{"formula": "RuTiP2", "sg": "P6_3/mmc", "xc": "the learned potential PET-MAD, at its own relaxed structure and not DFT's", "equilibrium volume predicted by a machine-learned interatomic potential [Å^3/atom]": 14.58, "MLIP formation energy (MLIP-relaxed structures) [eV/atom]": -0.770, "machine-learned force field energy above the hull of competing phases at MLFF-optimised geometries [meV per atom]": 243}
{"formula": "TiCa4N4", "sg": "P-1", "xc": "DFT-PBE", "calculated min. direct gap [eV]": 1.64}
{"formula": "Sn2ZnCl6", "sg": "P2_1/c", "xc": "r2SCAN+rVV10", "D_calc [g cm⁻³]": 3.91, "E_hull (compound itself excluded from the hull) [meV per atom]": 21, "atomisation energy per atom [eV/atom]": 3.10}
{"formula": "K5Nb(CN)8", "sg": "I-4", "xc": "DFT-r2SCAN", "net magnetic moment μ [μB/atom]": 0.0}
{"formula": "VNpB4", "sg": "Pbam", "xc": "DFT-r2SCAN", "heat of formation [eV/atom]": -0.7}
{"formula": "beryllium tungstate", "sg": "P3_121", "xc": "DFT-r2SCAN", "net magnetic moment μ [μB/atom]": 0.0}
{"formula": "K3AuN6", "sg": "P-3m1", "xc": "a fit to the RPA's screening (on r2SCAN's bands)", "inverse screening length μ [Å⁻¹]": 1.17}
{"formula": "AlMgNaO3", "sg": "C2/m", "xc": "DFT-r2SCAN", "heat of formation [eV/atom]": -2.8}
{"formula": "PbNdSb2", "sg": "Pmmn", "xc": "r2SCAN+rVV10", "mean atomic volume [Å^3/atom]": 31}
{"formula": "NiCuF4", "sg": "I4_1md", "xc": "a study of an altermagnet's splitting in HSE06 (with r2SCAN's k-mesh correction)", "HSE06-calculated average altermagnetic (AM) splitting of opposite-spin bands [eV]": 0.031}
{"formula": "Bi3Sn3NaK2", "sg": "P6_3mc", "case": "no spin", "xc": "DFT-r2SCAN", "D_calc [g cm⁻³]": 5.42, "atomisation energy per atom [eV/atom]": 2.47}
{"formula": "FeWCl6", "sg": "C2/c", "xc": "r2SCAN+U+rVV10", "mean atomic volume [Å^3/atom]": 24}
{"formula": "Lu2Co9Pt7", "sg": "I4/mmm", "xc": "DFT-PBEsol", "remark": "the magnetic order is undecided", "maximum local magnetic moment [μB]": 1.89, "Js [T]": 0.78, "unsigned degree of spin polarisation at EF [%]": 53, "energetic preference for ferromagnetism over the lowest-lying alternative ordering [meV per magnetic atom]": 0.0}
{"formula": "FeBiTlO3Cl", "sg": "P4/nmm", "xc": "r2SCAN+U+rVV10", "D_calc [g cm⁻³]": 7.74, "E_hull (compound itself excluded from the hull) [meV per atom]": 92}
{"formula": "barium zinc tungstate", "sg": "P6_3mc", "xc": "DFT-HSE06", "calculated min. direct gap [eV]": 4.74}
{"formula": "RuFeSr2O6", "sg": "P4/mmm", "xc": "DFT-r2SCAN", "D_calc [g cm⁻³]": 5.88, "E_hull (compound itself excluded from the hull) [meV per atom]": 21, "atomisation energy per atom [eV/atom]": 5.36}
{"formula": "Ni4Na3Se8", "sg": "R-3m", "xc": "r2SCAN+rVV10", "net magnetic moment μ [μB/atom]": 0.2}
{"formula": "cubic silicon diphosphide", "xc": "r2SCAN+rVV10", "heat of formation [eV/atom]": -0.2}
{"formula": "Nb2Ba6O11", "sg": "P1", "xc": "DFT-PBE", "heat of formation [eV/atom]": -2.8}
{"formula": "silicon", "sg": "P2/m", "xc": "PBEsol, harmonic", "softest optical mode frequency at q = 0 in GGA-PBEsol (negative if unstable) [cm-1]": 118, "GGA-PBEsol frequency of the top Gamma-point phonon excluding the LO shift [cm-1]": 515, "minimum phonon wavenumber over wave vectors that double the unit cell (DFT-PBEsol, negative when imaginary) [cm-1]": 48, "most negative phonon frequency (PBEsol, 0 if no imaginary modes) [cm-1]": 0, "ω_max (PBEsol phonons) [cm-1]": 535, "average phonon wavenumber in GGA-PBEsol [cm-1]": 317, "measured": "Si (Fd-3m): highest zone-centre phonon 520 cm⁻¹ (Raman scattering)"}
{"formula": "uranium antimonide", "sg": "R-3m", "xc": "DFT-PBE", "D_calc [g cm⁻³]": 10.11, "E_hull (compound itself excluded from the hull) [meV per atom]": 42, "atomisation energy per atom [eV/atom]": 4.68, "N(EF) [per eV per atom]": 1.19, "measured": "USb (Fm-3m): cohesive energy 930 kJ/mol, or 4.82 eV per atom (heats of formation); USb (NaCl type, Fm-3m): density 9.98 g/cm³"}
{"formula": "Pb13Tl2Pd2", "sg": "I4/m", "xc": "DFT-r2SCAN", "mean atomic volume [Å^3/atom]": 29}
{"formula": "lead iodide", "sg": "Cmce", "xc": "DFT-PBE", "D_calc [g cm⁻³]": 5.04, "E_hull (compound itself excluded from the hull) [meV per atom]": -674, "atomisation energy per atom [eV/atom]": 2.53, "measured": "PbI2 (P-3m1): cohesive energy 139.7 kcal/mol, or 2.019 eV per atom; PbI2 (hexagonal (brucite type), P-3m1): density 6.16 g/cm³"}
{"formula": "inverse Heusler SnRuMn2", "xc": "DFT-r2SCAN", "net magnetic moment μ [μB/atom]": 0.0}
{"formula": "Ag2NaSbS4", "sg": "I222", "xc": "r2SCAN+rVV10", "net magnetic moment μ [μB/atom]": 0.0}
{"formula": "Mg2Sr2ON2", "sg": "R-3m", "xc": "DFT-HSE06", "calculated energy gap [eV]": 3.2}
{"formula": "CuCsF6", "sg": "R-3m", "xc": "DFT-r2SCAN", "calculated energy gap [eV]": 1.2}
{"formula": "AuFeCs2F6", "sg": "I4/mmm", "xc": "r2SCAN+U", "mean atomic volume [Å^3/atom]": 19}
{"formula": "Au2EuSi2", "sg": "I4/mmm", "xc": "DFT-PBE", "heat of formation [eV/atom]": -0.6}
{"formula": "NbSc2C2", "sg": "P-3m1", "case": "compare: elements", "xc": "DFT (LDA)", "LDA equilibrium volume [Å^3/atom]": 13.85, "energy of formation ΔEf (DFT-LDA) [eV/atom]": -0.686}
{"formula": "cobalt oxyhydroxide", "sg": "Cmc2_1", "xc": "HSE06+D3", "calculated min. direct gap [eV]": 3.39, "D_calc [g cm⁻³]": 4.96, "measured": "CoO(OH) (NaHF2 type, R-3m): density 4.92 g/cm³ (X-ray density, X-ray powder diffraction)"}
{"formula": "Fe9Ir7", "sg": "Pm-3m", "xc": "DFT-r2SCAN", "maximum local magnetic moment [μB]": 3.36, "Js [T]": 1.97, "unsigned degree of spin polarisation at EF [%]": 73, "energetic preference for ferromagnetism over the lowest-lying alternative ordering [meV per magnetic atom]": 7}